Simulation summary

Within HSE06 ΔSCF on r2SCAN geometries, an O atom (of a hydroxyl; neighbours In at 2.09 Å (which has 5 O), Zn at 2.09 Å (4 O), In at 2.27 Å (6 O); H at 1.001 Å; 1.0 Å from the defect) at interstitial H (charge +1; as a hydroxyl; nearest metals In at 2.4 Å, In at 2.7 Å, Zn at 2.8 Å, Ga at 2.8 Å and In at 2.9 Å) in InGaZnO₄ in the amorphous state (remark: a learned potential made the glass; without the cell's charged background, about 0.2 eV higher per unit of positive charge) is found to have a core-electron binding energy shift ΔCEBE of O 1s from the O mean in the defect-free film of 1.45 eV.